Calculated properties

Calculations on Ni8Al4Bi3Sb in Cm, monoclinic with DFT-LDA yield a mean interatomic distance between bismuth and its 15 nearest neighbouring atoms of 3.024 Å and a mean interatomic distance between antimony and its 15 nearest neighbouring atoms of 3.004 Å.